Calculated properties

HISS gives oxygen vacancy with 2 incorporated hydrogen atoms near the interface of amorphous Al₂O₃ on amorphous InGa₃Zn₂O₈ (2.6 Å into the amorphous InGa3Zn2O8 from interface 1) (remark: one site in one model; the passivant doesn't stay bonded at the defect; includes a wider rearrangement of the stack; an unsure charge correction; its depth differs with its charge; the same calculation in HSE06 missed its lab check) a thermodynamic transition level ε(+4/+2) relative to the valence band maximum of amorphous InGa₃Zn₂O₈ of 2.70 eV.
DFT-r2SCAN predicts that H interstitial near the amorphous HfO₂/amorphous InGa₃Zn₂O₈ interface (0.2 Å into the amorphous InGa3Zn2O8 from interface 1, bonded to 1 O at charge +1, bonded to 1 Hf + 1 Zn at charge -1) (remark: one site in one model; one charge is only metastable; the same calculation in HSE06 missed its lab check) has a thermodynamic transition level ε(+1/0) relative to the valence band maximum of amorphous InGa₃Zn₂O₈ of 4.70 eV and a thermodynamic transition level ε(+1/-1) relative to the valence band maximum of amorphous InGa₃Zn₂O₈ of 3.11 eV.